Formula; Space group; Case; Method; Remark; Result
tetragonal Fe3Ni2Pt; P4/mmm; -; SevenNet-0 (machine-learned potential); without LO-TO splitting; highest-frequency Γ mode without LO–TO splitting 339 cm^-1
tetragonal BeCdSe2; I-42d; Mg replacing Be (MgBe), on 1 of 8 sublattice sites; evGW@r2SCAN; -; "theoretical largest gap near E_F 2.913 eV; theoretical HOMO-LUMO gap 2.913 eV"
monoclinic O4VZr; P2/c; neutral Zr on the vanadium site (Zr_{V}), calculated in a cell of 24 atoms; DFT (r2SCAN); -; "total magnetic moment per cell 3 μB; largest local magnetic moment (spin contribution) 0.833 μB"
MnP-type NiSi; Pnma; (001) surface, 5.5 Å film; DFT (r2SCAN); -; "mean nearest-neighbor separation 2.229 angstrom; slab thickness d between the centres of the outermost atoms 4.049 angstrom; closest atom–atom distance 2.206 angstrom"